Simulation summary

crystal & space group & system & expt. & theory & remark & result \\
\hline
TiSeS & #74 & (1+1) SL & - & GGA-PBEsol & - & electronic DOS in a window of about ±0.4 eV centered on the Fermi energy 0.282 states/eV per atom \\
VSe$_{2}$H & - & 2D slab, bilayer, parallel stacking, Se over Se & - & PBEsol+DMFT & - & calculated electronic band gap 1.28 eV \\
ordered Ba$_{0.5}$Sr$_{0.5}$MgPH & #156 & (1+1) SL & - & GGA-PBEsol & - & orientationally averaged effective hole mass (harmonic average) 0.470 m_e; G$_{H}$ 29.98 GPa; Hill-averaged Young's modulus 73.70 GPa; elastic tensor component C$_{11}$ 113.7 GPa; elastic tensor component C$_{12}$ 54.17 GPa; elastic tensor component C$_{13}$ 27.11 GPa \\
TaMo$_{3}$ & #225 & - & - & SCAN & - & electronic DOS in a window of about ±0.4 eV centered on the Fermi energy 0.481 states/eV per atom \\
InCu & P63/mmc & - & - & r²SCAN & - & ρ$_{calc}$ 7.964 g cm⁻³; mean nearest-neighbour (NN) spacing 2.585 Å; unit cell dimension a 4.176 Å; lattice parameter c 4.925 Å; avg. distance from In to its 6 NNs 2.707 Å \\
delafossite silver aluminum oxide & #166 & - & - & BLYP & doubtful: it includes the strain energy of another functional's geometry & E$_{form}$ -2.16 eV per atom \\
4H-tin(IV) selenide & - & - & SnSe2 (phase not stated): band gap 1.0 eV (indirect, bulk) & HSE06+D3 & - & calculated electronic band gap 1.26 eV \\
ordered Sr$_{0.5}$Ca$_{0.5}$GeO$_{3}$ & #123 & (1+1) SL & - & HISS & doubtful & orientationally averaged effective hole mass (harmonic average) 0.913 m_e \\
LaAgIn$_{3}$ & #107 & - & - & r²SCAN & - & ρ$_{calc}$ 7.668 g cm⁻³; mean nearest-neighbour (NN) spacing 2.857 Å; unit cell dimension a 4.590 Å; lattice parameter c 12.15 Å; avg. distance from Ag to its 5 NNs 2.747 Å \\
Ta5Nb5Mn2 & Pmma & 2 + 2 superlattice & - & SevenNet-l3i5 (machine-learned potential) & - & E$_{form}$ 0.03 eV per atom \\
Zr$_{2}$CN & #123 & (1+1) SL & - & vdW-DF3-opt2 & - & θ$_{D}$ from elastic constants 719.5 K \\
ordered CaZn$_{0.5}$Cd$_{0.5}$P & #8 & (1+1) SL & - & HSE06 & - & calculated electronic band gap 1.42 eV \\
Mo$_{4}$C$_{3}$ & #166 & - & - & HSE06 & - & calculated electronic band gap 0.00 eV \\
La$_{2}$AgAuIn$_{6}$ & #99 & (2+2) SL & - & r²SCAN & - & calculated electronic band gap 0.00 eV \\
CoSe (cobalt(II) selenide) & - & 2D slab, 2L, θ = 0°, Se-over-hollow registry & - & EV93 & - & workfunction 3.92 eV \\
ZnSnO$_{3}$ (zinc metastannate) & - & 2D slab, bilayer, parallel stacking, O over O & - & rev-vdW-DF2 & doubtful & workfunction 5.69 eV \\